Simulation summary

Formula  Space group  Case  Theory  Remark  Result
6-atom Re cluster on a free-standing MoS2 monolayer with 1/16 of the top-layer S atoms removed  -  lowest form found, unreacted with the surface  r²SCAN+rVV10  this method missed its lab check  formation energy per atom with respect to bulk metal 2.62 eV; E_b/n relative to isolated gas-phase atoms (positive = bound) 5.34 eV
a-Al2O3 with F (reconstructed)  -  one impact of a neutral 50 eV Ar atom, incident along the normal, on a line that passes 0.41 Å from Al 1.6 Å below the top and 1.94 Å from O 0.8 Å below the top, slab at 0 K, depths below the host's highest atom, negative above it  r²SCAN molecular dynamics  one trajectory, not a mean; a learned potential made the glass  kinetic energy of the projectile at t = 32.6 fs 2.57 eV; kinetic energy of the projectile at t = 50.4 fs 2.23 eV; kinetic energy of the projectile at t = 151 fs 1.16 eV; kinetic energy of the projectile at t = 210 fs 2.86 eV; kinetic energy of the projectile at t = 261.6 fs 2.83 eV; kinetic energy of the projectile at t = 314.4 fs 2.81 eV
a-InGaZnO (In:Ga:Zn = 1:2:1)  -  O atom (bonded to 3 Ga and 1 Zn; 2.91 Å from the defect) at interstitial H (charge -1; as H on metal; nearest metals Ga at 1.5 Å, Ga at 2.6 Å, Ga at 2.8 Å, Ga at 3.4 Å and Zn at 3.4 Å)  HSE06 on r²SCAN geometries  such values missed their lab check; a learned potential made the glass; usually not the lowest form at this charge; includes a lasting rearrangement of the glass  nuclear quadrupole coupling constant C_Q of ¹⁷O 3.16 MHz
buckled-dimer Si0.5Ge0.5(100)p(2×2) surface without adsorbates  -  Cl atom (bonded to Hf; one of 2 alike) of intact adsorbed HfCl4, coverage 0.82 per nm²  r²SCAN on r²SCAN+rVV10 geometries  one random arrangement of the alloy  Bader charge on Cl in the ground state -0.57 e
slab model of the orthorhombic Pca21 Hf0.5Zr0.5O2 (011) surface (free-standing, 8 cation layers)  -  polar axis c, Hf and Zr in alternate planes, with 3 × (O replaced by NH) on each face per 37 Å² cell  LDA on r²SCAN+rVV10 geometries  not checked against measurements; includes the effect of the field from its faces' net charge; the bare film is only metastable; it may have no barrier to the lower form; only metastable  ΔE_rxn of the bare slab with NH3, evolving H2O, per O exchanged for NH (negative if exothermic) 0.925 eV
ordered Ga0.875Al0.125As  F-43m  N interstitial defect (N_i), an ordered alloy, with the pure elements as reservoirs  r²SCAN with HSE06 band edges  a lower state may be missing; not checked against measurements  ΔH_f (E_F = E_VBM + E_g/2) 2.29 eV; lowest-formation-energy charge state at midgap 0.00 e
amorphous ZrO2 film on amorphous Al2O3  -  O atom (bonded to 3 Al at 1.73 to 1.82 Å; 4.3 Å from the defect's centre; 3.0 Å into the amorphous Al2O3 from the interface) at an O vacancy (charge +1; spin moment 1 μB; 0.5 Å into the amorphous Al2O3 from the interface) in a stack  PBEsol ΔSCF on HSE06 geometries  atoms' shifts narrowly missed their lab check; one small model of the interface; the mean of any spin-split line; includes this model's interface dipole  O 1s core-level shift with respect to the mean binding energy in the interior of a-ZrO2 without the defect 0.57 eV
monoclinic ZrO2  P21/c  Cu on Zr's site, net spin 1 μB at charge -2 and 0 μB at charge -3  HISS  such values missed their lab check  vertical photoluminescence energy for electron capture at charge -2 0.17 eV; E_abs for electron photoemission to the conduction band from q = -3 (vertical) 2.57 eV
hydroxyl-covered m-HfO2(-111) with terminal OH at 2.3/nm², bridging OH at 2.3/nm² and H2O at 2.3/nm²  -  Cl atom (bonded to Si, and to Hf of the surface; accepting an H bond from O) of intact adsorbed SiMe3Cl, coverage 0.76 per nm²  HSE06 ΔSCF on r²SCAN+rVV10 geometries  not checked against measurements  ΔBE(Cl 2p3/2) relative to gas-phase (CH3)3SiCl (Cl bonded to Si) -0.32 eV
H2O* → OH* + H* step on PtSi(011) with Si termination, axes b < a < c, and 7.6 O per nm² preadsorbed  -  1.58 nm² cell  rev-vdW-DF2  this method missed its lab check on clean surfaces' barriers; the surface itself rearranges; the layer rearranges into a lower form than its reference; the layer has a lower arrangement that the search missed; counts from the reactant's rearranged layer; may include a further rebuilding of the surface  reaction barrier measured from the adsorbed reactant 0.64 eV
otherwise uncovered (110) surface of GaP  -  reaction AsHC(CH3)3* → AsH* + H* + CH2C(CH3)2(g) (β-hydride elimination; the group's β H atom goes to a surface P atom that is bonded to its site) at two bonded surface atoms (Ga-AsHC(CH3)3 and P-H), 1.25 nm² cell  rev-vdW-DF2//r²SCAN+rVV10  not checked against measurements  E_rxn to fully separated products 2.12 eV; reaction energy to the adsorbed products, before desorption 1.64 eV; energy required to desorb the gaseous product 0.48 eV
gaseous Fe(CO)3(PF3)⁺  -  doublet, cation of: tricarbonyl(trifluorophosphine)iron  ωB97X-D3(BJ)  a ground state's spin is unsure  zero-point energy E_ZP 0.991 eV
CdTe  -  Ge substitutional on Cd (Ge_Cd), in the growth that favours it most, with chemical potentials relative to the elements of 0 eV for Ge and -0.9 eV for Cd  r²SCAN+rVV10 with HSE06 band edges  not checked against measurements  formation energy at the VBM for charge state +2 -0.18 eV; formation energy at the VBM for charge state +1 0.20 eV; formation energy at the VBM for charge state 0 0.96 eV; ΔH_f (E_F = E_VBM + E_g/2) 0.96 eV
the aqueous equilibrium [Sb(C2H3O2)(OH)2(H2O)] + C2H4O2 ⇌ [Sb(C2H3O2)2(OH)(H2O)] + H2O  -  ligand, in any protonation state: acetate  ωB97M-V/SMD//B3LYP-D4 with 12 explicit outer waters  not checked against measurements, and ωB97M-V/SMD's mean absolute error on binding constants is 2.5 log units  log_10 K (25 °C) 0.2; Δ_rG° at 25 °C -1.1 kJ/mol
P42/nmc tetragonal Hf0.5Zr0.5O2, Pr on 12.5% of cation sites, compensating O vacancies on 3.12% of O sites  -  stress-free, one quasi-random Hf14Zr14Pr4O62 cell  r²SCAN+rVV10  not checked against measurements; the tetragonal cell is distorted, and is tetragonal only on average  bulk modulus (Voigt–Reuss–Hill average) 203 GPa; Hill-averaged shear modulus 56 GPa
a Si vacancy with added 3 H near the interface of Si2N2O on Si(001)  -  3.5 Å into the Si from interface 1  HSE06  one site in one model; a broken-symmetry spin state; an unsure charge correction; not checked against measurements  binding energy of 3 H relative to free atoms (positive = bound), in charge state +1 before and after 11.06 eV; binding energy relative to 3 free H atoms (positive if bound), Fermi level at the VBM of Si 11.26 eV; binding energy relative to 3 free H atoms (positive if bound), Fermi level at mid-gap of Si 10.57 eV